formula & symmetry & functional & result & experimental value \\
\hline
Ga$_4$Ag$_5$Sr$_2$ & Fmmm & r2SCAN & real part of the dielectric function at 633 nm -11; imaginary permittivity ε″ at 633 nm 15 & - \\
TaFe4Ag & F-43m & r2SCAN & electronic density of states at the Fermi level N(E$_F$) 1.17 per eV per atom & - \\
GaAuV$_4$N$_2$ & P-6m2 & r2SCAN & E$_f$ -0.8 eV/atom & - \\
Ni$_2$Te$_3$O$_{10}$Se & Pnma & r²SCAN+U & volume 14 Å^3/atom & - \\
Al$_{16}$Ir$_9$La$_2$ & Immm & r2SCAN & volume-normalised absorption cross-section of a small spherical particle in water over 400–700 nm 16 μm²/μm³; volume-normalised absorption cross-section of a small spherical particle in water over 700–1350 nm 6.0 μm²/μm³ & - \\
TiCdCs$_2$S$_4$ & Fddd & r²SCAN+rVV10 & V$_{zz}$ at the Cs nucleus 7.47 ×10²¹ V/m²; η$_Q$(Cs) 0.75; modulus of the cesium nuclear quadrupole coupling e²Qq/h 0.619 MHz; highest nuclear quadrupole resonance frequency of cesium 0.125 MHz; V$_{zz}$ at the Cd nucleus -7.81 ×10²¹ V/m²; η$_Q$(Cd) 0.24 & - \\
SnPd$_4$SrAs$_2$ & P4/mmm & r2SCAN & real part of the dielectric function at 633 nm -6.2; imaginary permittivity ε″ at 633 nm 14 & - \\
KLiS & P63/mmc & r2SCAN & G-modulus 21.8 GPa; modulus of elasticity in tension 52.6 GPa; ν 0.20; density ρ 1.90 g/cc; bulk modulus under hydrostatic loading 28.8 GPa; universal anisotropy index A^U 0.23 & - \\
GaIr$_3$Sc$_2$ & P6$_3$/mmc & r2SCAN & average Bader volume of Sc 10.7 Å3; average Bader volume of Ir 21.6 Å3; average Bader volume of Ga 12.0 Å3 & - \\
CuKRbF$_6$ & P312 & r2SCAN & spin splitting between the valence band edges 0.61 eV; spin splitting between the conduction band edges 0.55 eV & - \\
Al$_2$Pt$_9$Cr & P4/mmm & r2SCAN & worst-axis ρ$_{0λ}$ 20.3 ×10⁻¹⁶ Ω m² & - \\
LuScS2Cl2 & Pmm2 & r²SCAN+rVV10 shifted to the HSE06 gap & absorption threshold for vertical transitions at α = 1 μm⁻¹ 3.66 eV; theoretical absorption onset relative to the band gap 0.46 eV; absorption threshold for vertical transitions at α = 10 μm⁻¹ 3.99 eV; direct absorption coefficient at 589 nm 0.00 per μm; limiting efficiency of a 0.5-micrometre-thick solar cell based on the direct absorption spectrum 0.9 % & - \\
InBiBa$_2$S$_5$ & Cmc2$_1$ & r²SCAN + spin-orbit coupling & valence-band spin splitting Δ$_v$ 3 meV; spin splitting of the conduction band 35 meV & - \\
CeBr3 & P63/m & r²SCAN+U shifted to the HSE06 gap & real part of the refractive index at 589 nm with the electric field perpendicular to c 1.93; refractive index along the c axis at 589 nm 1.98 & refractive index 2.09 (at 380 nm) \\
LaPdAuSi2 & I-4m2 & r2SCAN & E$_f$ -0.8 eV/atom & - \\
NiZr$_4$C$_3$ & P6$_3$/mmc & r2SCAN & CIE L* 78; a* coordinate in CIELAB color space 2; CIELAB b* (+ yellow, − blue) 8; chroma C* 8 & - \\